Simulation summary

WSi$_2$ grown by thermal ALD on Si-terminated tetragonal WSi$_2$(112) with sequential doses of W((CH$_3$)$_3$CN)2(N(CH$_3$)$_2$)2 and then Si$_2$H$_6$ (doses: 10 Pa for 2 s then 100 Pa for 10 s, with 5 s purges) was studied in a mean-field microkinetic model on RPBE//rev-vdW-DF2 (worse than guessing on published processes) (remark: this model missed its lab check; growth from the precursor alone may be false; the model has no sink for the precursor's carbon, so any that stays limits growth; saturation is unsure, as dense layers rebuild the surface; no growth of WSi2; that may be false, as this functional puts deposition too far uphill), where its net per-cycle Si growth at 100 °C equals 0.00 atoms/nm², its net per-cycle W growth at 100 °C equals 0.00 atoms/nm², its net per-cycle Si growth at 200 °C equals 0.00 atoms/nm², its net per-cycle W growth at 200 °C equals 0.00 atoms/nm², its net per-cycle Si growth at 300 °C equals 0.00 atoms/nm² and its net per-cycle W growth at 300 °C equals 0.00 atoms/nm².
Within a mean-field microkinetic model on rev-vdW-DF2 (worse than guessing on published processes), thermal ALD of TiSi2 on Si-terminated C54-TiSi2(111) from Ti(N(CH3)2)2Cl2, then SiH2Cl2 (doses: 10 Pa for 2 s then 100 Pa for 10 s, with 5 s purges) (remark: this model missed its lab check; growth from the precursor alone may be false; the model has no sink for the precursor's carbon, so any that stays limits growth; some by-products' volatility is assumed; saturation is unsure, as dense layers rebuild the surface; no growth of TiSi2, with solid SiC favoured; that may be false, as this functional puts deposition too far uphill) is found to have a net per-cycle Si growth at 100 °C of 0.00 atoms/nm², a net per-cycle Ti growth at 100 °C of 0.00 atoms/nm², a net per-cycle Si growth at 200 °C of 0.00 atoms/nm² and a net per-cycle Ti growth at 200 °C of 0.00 atoms/nm².